crystal  space group  system  theory  remark  average electron effective mass [m_0]  measured
C₁₂H₂₄N₂S₂  P-1, no. 2  at a pressure of 3 GPa  HISS  -  2.55  -
C₁₆H₃₀Si₂  P-1, no. 2  at a pressure of 2 GPa  HSE06+D3(BJ)  doubtful  3.51  -
C₂₄H₁₆  P2₁, no. 4  at a pressure of 4 GPa  HSE06+D3(BJ)  -  1.67  -
GaAl2P3  Cc  +2% uniaxial strain along [100]  DFT-r2SCAN  -  0.35  -
C₄H₄TlI₃N₂  P-1, no. 2  at a pressure of 4 GPa  HSEsol  doubtful  0.75  -
ordered Mg₀.₅Cd₀.₂₅Zn₀.₂₅O  P3m1, no. 156  -  r2SCAN+D4  -  0.31  -
Sc2InAl2N5  P-1  -  N12  -  0.65  -
C₄H₁₂CdI₂N₄Se₄  Fdd2, no. 43  -  DFT (LDA)  -  6.33  -
ScGe3S6H3  R3m  -  TPSS  -  0.70  -
α-boron  -  uniaxial [11-20] strain of +1.6%  HSE03  doubtful  0.64  unstrained B (β-rhombohedral, R-3m): electron mass 4.5 m_e
BaCl₄Sn  P4/mmm, no. 123  -  GAM  -  0.49  -
BrHSeSr  P6₃mc, no. 186  -  N12  -  0.40  -